AlN (wurtzite), In content 8.33% of cation sites, 0 GPa, Al$_{44}$In$_4$N$_{48}$ quasirandom supercell, single configuration by DFT (r2SCAN) (remark: not checked against measurements) -> unit-cell parameter a 3.142 Å, cell length c 5.044 Å
Ir on W's site in amorphous W50Si20N30, mean over sites by DFT (r2SCAN) (remark: not checked against measurements; a learned potential made the glass; the glass settled further at some sites; other atoms move most in some hops; sites were chosen for an easy hop of the host's atom) -> migration energy for exchange with a neighbouring W vacancy 0.87 eV, vacancy-assisted diffusion activation energy measured from the W self-diffusion value (difference of migration barriers, less the binding to the vacancy) -0.94 eV
fragmentation of surface-bound Mo(CH$_3$C(CH$_2$)(CH$_3$)N) into adsorbed atomic molybdenum and adsorbed CH$_3$C(CH$_2$)(CH$_3$)N on the silicon-terminated Mo$_3$Si(110) facet by harmonic transition-state theory on optB88-vdW//rev-vdW-DF2 (remark: the same calculation in rev-vdW-DF2 missed its lab check on barriers; the saddle has no imaginary mode on a rigid slab; an earlier saddle may be higher) -> log10 of the rate constant of the forward reaction in s⁻¹ at 200 °C 5.0, log10 of the rate constant of the forward reaction in s⁻¹ at 300 °C 6.4, log10 of the rate constant of the forward reaction in s⁻¹ at 400 °C 7.4, log10 of the site-normalized backward rate constant in s⁻¹ at unit coverages, 300 °C 7.1
a-SiOₓ (x = 1.75, Si$_{40}$O$_{70}$ model), one Ar atom, min.-energy site, 1 cell, d(center–nearest atom) = 3.2 Å in pristine glass, min. contact d(Ar···O) = 3.25 Å by r²SCAN on r²SCAN+rVV10 geometries (remark: not checked against measurements; the glass is a bond-switching model) -> E$_{sol}$ (vs. free gas, < 0 if bound) -0.09 eV
a-Si$_3$N$_4$ with 4.3 NH$_2$/nm² and 4.3 NH/nm², reaction Mo(CO)6 → Mo(CO)5* + CO at a full inhibitor layer of trichloro(propyl)silane (bound by Si(nPr)Cl3 + H* → SiC3H7Cl2* + HCl; 2.6 per nm²), surface cell area 1.16 nm² by optB88-vdW//r²SCAN+rVV10 (remark: not checked against measurements; its edge-sharing tetrahedra may be unusually reactive; one patch of a glass that a learned potential made; the slab has a lower form) -> E$_{TS}$ − E(separated reactants) 1.63 eV, activation barrier from the adsorbed state 2.44 eV, transition-state energy difference between the inhibited and uninhibited surfaces (inhibited − uninhibited, each at its best site) 1.20 eV, E(adsorbed products) − E(separated reactants) 0.94 eV, ΔE$_r$ for non-interacting reactants going to non-interacting products 0.96 eV
Ba-doped Sr$_3$Ti$_2$O$_7$ (Ruddlesden-Popper phase, 2 Sr replaced per 2 formula units), lowest-energy config. found, stress = 0, SG I4/mmm by HSE06 on r²SCAN+rVV10 geometries (remark: not checked against measurements) -> calculated VBM–CBM gap 3.4 eV
amorphous InGaZnO4, O atom (bonded to 2 Ga and 2 Zn; 3.97 Å from the defect) at interstitial H (charge -1; as a hydroxyl; nearest metals Zn at 2.5 Å, Ga at 2.6 Å, Ga at 2.6 Å, Zn at 2.7 Å and In at 3.0 Å) by LAK on r²SCAN geometries (remark: such values missed their lab check; a learned potential made the glass; it may ionize in a larger cell; metals trap two of the electrons, and in HSE06 such forms are almost never as stable as charge +1; includes a lasting rearrangement of the glass) -> nuclear quadrupole coupling constant C_Q of ¹⁷O -2.49 MHz
the reaction Al(Me-amd)Cl2* → Al(Me-amd)Cl* + Cl* on Al-terminated θ-CuAl2(001), Me-amd: N,N'-dimethylacetamidinate by harmonic transition-state theory on optB88-vdW//rev-vdW-DF2 (remark: the same calculation in rev-vdW-DF2 missed its lab check on barriers) -> log10 of the rate constant of the forward reaction in s⁻¹ at 200 °C 8.5, log10 of the rate constant of the forward reaction in s⁻¹ at 300 °C 9.3, log10 of the rate constant of the forward reaction in s⁻¹ at 400 °C 9.9, log10 of the site-normalized backward rate constant in s⁻¹ at unit coverages, 300 °C 8.3, log₁₀ of the surface reaction probability per collision from the gas phase at 300 °C 0.0
monomeric TMA on germanium(100)-(2×1) with one Cl atom on each dimer atom, 0.78 intact molecules per nm² by RPBE-D3//r²SCAN+rVV10 (remark: not checked against measurements; at best metastable, as a reacted form is lower in r2SCAN+rVV10) -> energy of adsorption from one-half of an isolated hexamethyldialuminum molecule 0.10 eV
m-HfO$_2$ (001) slab in vacuum (P21/c, 6 cation layers), 2 O_ads (peroxide)/26 Å² on each face by r²SCAN+rVV10 (remark: not checked against measurements; the k-mesh can miss a band edge) -> ionization energy averaged over both surfaces 7.70 eV, electron affinity averaged over both surfaces 4.16 eV, calculated VBM–CBM gap (counting any surface states) 3.5 eV
S vacancy near the interface of amorphous HfO$_2$ on one-layer WS$_2$, distance 1.5 Å from interface 2 into the WS$_2$ monolayer, site bonded to 3 W atoms by HSE06+D3(BJ) (remark: one site in one model; shallow levels aren't counted) -> most stable charge state for E$_F$ at the valence band maximum of monolayer WS$_2$ 0.00 e, equilibrium charge state (E$_F$ at the 1L-WS$_2$ CBM) -1 e
substrate-free film of 8 cation planes cut parallel to (100) from a halite-type MgO crystal (Fm-3m), cell: 2×2, cell area: 35 Å², HF uptake: 4 per face per cell by one-shot HSE06 on r²SCAN+rVV10 orbitals and geometries (remark: not checked against measurements; it may have no barrier to the lower form; sensitive to the arrangement of H; only metastable; the k-mesh can miss a band edge) -> IE (higher-E$_{vac}$ face) 9.51 eV, E$_{vac}$ − E$_{VBM}$ at the surface with the lower E$_{vac}$ 7.14 eV, electron affinity χ on the side with the higher vacuum level 3.52 eV, electron affinity χ at the face with the lower vacuum level 1.15 eV, calculated VBM–CBM gap (counting any surface states) 6.0 eV
rutile cell of 16 TiO$_2$ formula units in which 1 Al and 1 P occupy Ti sites, lowest in energy of the arrangements tried, cell shape and volume relaxed, space group P1 by r²SCAN+rVV10 (remark: not checked against measurements; the rutile cell can't hold a distortion that may lower it) -> maximum deviation of oxygen from its ideal crystallographic position 0.52 Å
an isolated pair of neutral P and Re atoms, lowest electronic state found, spin-unrestricted by scalar-relativistic CCSD(T) (remark: unlike r2SCAN's) -> net number of unpaired spins at a separation of 0.7 Å 0.00, net number of unpaired spins at a separation of 0.8 Å 0.00, net number of unpaired spins at a separation of 1.4 Å 2, net number of unpaired spins at a separation of 1.5 Å 2, net number of unpaired spins at a separation of 1.6 Å 2, net number of unpaired spins at a separation of 1.8 Å 2
second transition state in the aqueous cleavage of the Si-O bond of Si(OH)3-OAl(OH)3⁻ (a cluster model of a silicate of Al) by OH⁻, 3 further explicit waters, etchant at 1 mol/L, associative path; at this point: H transfer by B3LYP-D4/C-PCM (remark: continuum solvation is poor at so high a charge) -> silicon–oxygen separation along the bond to the leaving group 1.891 Å, imaginary frequency magnitude 352 1/cm
gas-phase ligand exchange SiHCl3 + Al(N(CH3)2)3 → SiCl3N(CH3)2 + AlH(N(CH3)2)2 by ωB97X-D3(BJ) -> transition-state entropy at 298 K and 1 bar (relative to the separated reactants, singlet path) -182.7 J/(mol K), zero-point contribution to the transition-state enthalpy (relative to the separated reactants, singlet path) 5.7 kJ/mol